Experiment gives unstrained ZrSiO4 (phase not stated) an electronic permittivity of 3.8 (from refractive index squared). Experiment gives unstrained ZrSiO4 (zircon, I41/amd) a refractive index of 1.94 (single crystal, at 589 nm). Calculations on reidite (ZrSiO₄) (biaxial ε_∥ = -1%, (100) plane) with GGA-PBEsol yield a lowest zone-center optical phonon frequency (negative if imaginary) of 201.3 cm-1, an orientationally averaged electronic relative permittivity ε_r,∞ of 4.586 and a polarization-averaged long-wavelength refractive index of 2.142.
With r²SCAN, we obtain for Cs₂MoCdF₆ (space group Fm3̄m) (remark: doubtful) a lowest zone-center optical phonon frequency (negative if imaginary) of 63.02 cm-1.
With MACE-MPA-0 (machine-learned potential), we obtain for HfSi₄C₃Ge₂ (space group P3m1) a lowest zone-center optical phonon frequency (negative if imaginary) of 14.18 cm-1.
With SevenNet-l3i5 (machine-learned potential), we obtain for γ-TiAl (space group P4/mmm) a lowest zone-center optical phonon frequency (negative if imaginary) of 260.5 cm-1.
With GGA-PBE, we obtain for BaSnF₆ (space group R3̄) (remark: doubtful) a lowest zone-center optical phonon frequency (negative if imaginary) of 34.46 cm-1.
With GGA-PBEsol, we obtain for a sheet of Ge2PBr a lowest zone-center optical phonon frequency (negative if imaginary) of 42.62 cm-1.
Calculations on InGaO₃ (space group R3c) with GGA-PBEsol yield a lowest zone-center optical phonon frequency (negative if imaginary) of 129.3 cm-1.
Calculations on Ge₃Si (space group P3m1) (-0.5% strain applied along the [0001] axis) with GGA-PBEsol yield a lowest zone-center optical phonon frequency (negative if imaginary) of 51.97 cm-1.
Calculations on WPBi (space group Pmn21) with PET-OMAD-S (machine-learned potential) yield a lowest zone-center optical phonon frequency (negative if imaginary) of 47.30 cm-1.
Calculations on Sc₄YInN₆ (space group C2/m) with PET-MAD-S 1.6 (machine-learned potential) yield a lowest zone-center optical phonon frequency (negative if imaginary) of 132.8 cm-1.
Calculations on MoN (space group P6₃/mmc) (same cell size and shape as NbN) with GGA-PBE yield a lowest zone-center optical phonon frequency (negative if imaginary) of 93.59 cm-1.
Calculations on HfTi₃Si₃Ge (space group Pm) with PET-OMat-S (machine-learned potential) yield a lowest zone-center optical phonon frequency (negative if imaginary) of 121.4 cm-1.
With PBE+D3(BJ), we obtain for ZnAl₂SnO₆ (space group P3̄m1) (biaxial ε_∥ = +1%, (0001) plane) a lowest zone-center optical phonon frequency (negative if imaginary) of 60.33 cm-1.
With PET-OMAD-S (machine-learned potential), we obtain for InGa3O6 (space group R3) (+1.2% uniaxial strain along [0001]) a lowest zone-center optical phonon frequency (negative if imaginary) of 133.9 cm-1.
With PET-OMAD-S (machine-learned potential), we obtain for Zr₈Mo₄CN₃ (space group P3̄m1) a lowest zone-center optical phonon frequency (negative if imaginary) of -73.88 cm-1.
Calculations on TiSiO₄ (space group Cmmm) (+1.6% (010) biaxial strain, out-of-plane dimension fixed) with rigid-ion Morse (force field) yield a lowest zone-center optical phonon frequency (negative if imaginary) of -129.2 cm-1.
With r²SCAN, we obtain for YSc₃GaN₅ (space group R3m) a lowest zone-center optical phonon frequency (negative if imaginary) of 84.63 cm-1, an orientationally averaged electronic relative permittivity ε_r,∞ of 9.196 and a polarization-averaged long-wavelength refractive index of 3.033.
Calculations on Ge₅C₃ (space group Pmm2) with PET-MAD-S 1.6 (machine-learned potential) yield a lowest zone-center optical phonon frequency (negative if imaginary) of 111.6 cm-1.
With rev-vdW-DF2, we obtain for trigonal Te (space group P3221) (+1.6% biaxial strain in the (0001) plane, other dimensions held) a lowest zone-center optical phonon frequency (negative if imaginary) of 81.10 cm-1.
Calculations on BaPd₂Sb₂ (space group P4/mmm) (same cell size and shape as BaPd₂As₂) with PET-OMat-S (machine-learned potential) (remark: doubtful: it relaxed to a cell whose proportions differ from the given one's by over 8%) yield a lowest zone-center optical phonon frequency (negative if imaginary) of 74.49 cm-1.
With GGA-PBE, we obtain for Heusler Rh2CuSn (space group Fm-3m) (+1.2% biaxial strain in the (001) plane) a lowest zone-center optical phonon frequency (negative if imaginary) of 150.1 cm-1.
With EAM (force field), we obtain for hcp Au (biaxial ε_∥ = -0.8%, (112̄0) plane) a lowest zone-center optical phonon frequency (negative if imaginary) of 49.45 cm-1.
Calculations on calcite-type CrBO₃ with GGA-PBEsol yield a lowest zone-center optical phonon frequency (negative if imaginary) of 264.5 cm-1.
Calculations on B5N4P (space group R3m) with PET-MAD-S 1.6 (machine-learned potential) yield a lowest zone-center optical phonon frequency (negative if imaginary) of 217.4 cm-1.